Simulation summary

[r2SCAN] MoSi₂ [I4/mmm, No. 139], O diffusing interstitially, highest saddle point along the three-dimensional migration path, O with 2 Si in its first coordination shell: O Bader charge = -1.72 e, Bader atomic volume of oxygen = 9.1 Å³
[TASK] oxygen vacancy near the GeO₂/Ge(110) interface, at a depth of 0.6 Å in amorphous GeO₂ from interface 1, 2-fold coordinated by Ge (remark: one site in one model; shallow levels aren't counted): thermodynamically stable charge state across the entire band gap of Ge = 0.00 e
[one-shot HSE06 on r2SCAN+rVV10 orbitals and geometries] free-standing (011) slab of polar orthorhombic (Pca21) Hf₀.₅Zr₀.₅O₂ with 8 cation layers, c is the polar axis, cation planes alternate between Hf and Zr, per 1×2 cell of 75 Å²: 1 × F⁻ addition on the positive surface, 1 × O-to-F exchange on the negative surface (remark: not checked against measurements; the bare film is only metastable): ionization potential change ΔI compared with the bare slab (bulk valence band top to vacuum level, both faces averaged) = 1.14 eV
[RPBE//rev-vdW-DF2] SiH₃SiHSiH₃ adsorbed on CsCl-type RuSi(110), Ru/Si termination, Si precoverage 14.4 nm⁻², slab area 0.97 × 10⁻¹⁴ cm² per cell (remark: the same calculation in rev-vdW-DF2 missed its lab check on clean surfaces; the surface itself rearranges; a bond is so stretched that an adsorbate may be little more than its pieces; an adsorbed state may be short-lived; the clean surface was searched harder than the layer): E_ads − E_ads(clean surface), positive if weaker = 1.83 eV
[r2SCAN] interstitial H in the near-interface region of the Si₃N₄/GaN(1-100) system, 4.6 Å into the amorphous Si3N4 from interface 2, bonded to 1 N at charge +1, bonded to 1 Si at charge -1, Fermi level at the VBM of GaN, against H2 molecules (remark: one site in one model; not checked against measurements): E_f (q = +1) = -2.67 eV, E_f (q = 0) = 2.64 eV, E_f (q = -1) = 3.74 eV
[r2SCAN] amorphous oxide of Ga and Zn in the atomic ratio 5:1, Ga atom (bonded to 4 O; 3.56 Å from the defect) at interstitial H (charge -1; as a hydroxyl; nearest metals Ga at 2.4 Å, Ga at 2.6 Å, Ga at 2.7 Å, Zn at 3.0 Å and Ga at 3.2 Å) (remark: not checked against measurements; a learned potential made the glass; metals trap two of the electrons; without the cell's charged background, about 0.2 eV higher per unit of positive charge; with the core hole its sign may differ): initial-state gallium 1s core-electron binding energy minus its mean value in the film without defects = -0.54 eV, initial-state chemical shift of the Ga 1s XPS binding energy from the same atom's defect-free value = 0.00 eV
[harmonic transition-state theory on RPBE//rev-vdW-DF2] the reaction Al(N(CH3)2)2(Me-amd)* → Al(N(CH3)2)2* + Me-amd* on Al-terminated NiAl(100), Me-amd: N,N'-dimethylacetamidinate (remark: the barrier may be far too high, as the path may not begin at the reactant's lowest pose): log₁₀ of the forward rate constant k_f (s⁻¹) at 200 °C = 8.3, log₁₀ of the forward rate constant k_f (s⁻¹) at 300 °C = 9.2, log₁₀ of the forward rate constant k_f (s⁻¹) at 400 °C = 9.8, log10 of the reverse rate constant in s⁻¹ at 300 °C, per site at unit coverages = 5.7, base-10 logarithm of the reactive sticking coefficient at 300 °C = -0.9
[ωB97M-V//ωB97X-D3(BJ)] gas-phase PH₃ activation by Ru(dmbd)(CO)₂ to form the oxidative addition product RuH(dmbd)(PH₂)(CO)₂, dmbd: 2,3-dimethylbutadiene (remark: this method missed its lab check on activation energies; a lower saddle may exist): TS enthalpy at 298 K relative to separated reactants (singlet pathway, step 2 of 2) = -45.8 kJ mol⁻¹